Calculated properties

formula; system; theory; remark; result
Si_3≡Si• with added O near the interface of nitrided SiO2 on Si(001); at a depth of 1.4 Å in the Si from interface 1; HSE06 hybrid DFT; "one site in one model; the site was built around H, so may be tight; a lower structure may be missing; the passivant also bonds to other atoms; the defect moves or rebonds away from this site; not checked against measurements"; "binding energy (positive if bound) relative to a free O atom (charge +1 before and after) 6.11 eV; binding energy (positive if bound) relative to a free O atom (charge 0 before and after) 5.71 eV; binding energy (positive if bound) relative to a free O atom (Fermi level at the VBM of Si) 6.04 eV; binding energy (positive if bound) relative to a free O atom (Fermi level at mid-gap of Si) 5.71 eV"
a Si dangling bond (backed by two Si and one O) with added O near the interface of HfO2/SiO2 on Si(001); 0.6 Å into the Si from interface 1, the upper (001) face of Si against SiO2; r2SCAN meta-GGA; "one site in one model; the site was built around H, so may be tight; a lower structure may be missing; the passivant also bonds to other atoms; not checked against measurements"; "binding energy (positive if bound) relative to a free O atom (charge -1 before and after) 6.97 eV; binding energy (positive if bound) relative to a free O atom (Fermi level at the CBM of Si) 6.66 eV"
Si dangling bond (backed by two O and one Si) with added O near the interface of SiO2 on Si0.75Ge0.25(110) strained to Si; 1.4 Å into the a-SiO2 from interface 1; HISS; "one site in one model; the site was built around H, so may be tight; a lower structure may be missing; the passivant also bonds to other atoms; not checked against measurements"; "binding energy (positive if bound) relative to a free O atom (charge -1 before and after) 8.73 eV; binding energy (positive if bound) relative to a free O atom (Fermi level at the VBM of Si0.75Ge0.25) 6.65 eV; binding energy (positive if bound) relative to a free O atom (Fermi level at mid-gap of Si0.75Ge0.25) 7.71 eV; binding energy (positive if bound) relative to a free O atom (Fermi level at the CBM of Si0.75Ge0.25) 8.29 eV"
an As vacancy with added O near the interface of Al2O3 on As-terminated In0.5Ga0.5As(001); 1.1 Å into the In0.5Ga0.5As from interface 1, the upper As-terminated (001) face of In0.5Ga0.5As against Al2O3; HISS; "one site in one model; not checked against measurements"; "binding energy (positive if bound) relative to a free O atom (charge +1 before and after) 6.23 eV; binding energy (positive if bound) relative to a free O atom (charge 0 before and after) 6.15 eV; binding energy (positive if bound) relative to a free O atom (Fermi level at the VBM of In0.5Ga0.5As) 5.45 eV"
S vacancy plus O close to the interface between amorphous SiO2 and a MoS2 monolayer; 1.5 Å inside the MoS2 monolayer, measured from interface 1; r2SCAN+rVV10; "one site in one model; not checked against measurements"; "binding energy (positive if bound) relative to a free O atom (charge 0 before and after) 7.14 eV; binding energy (positive if bound) relative to a free O atom (Fermi level at the VBM of monolayer MoS2) 7.14 eV; binding energy (positive if bound) relative to a free O atom (Fermi level at mid-gap of monolayer MoS2) 7.14 eV"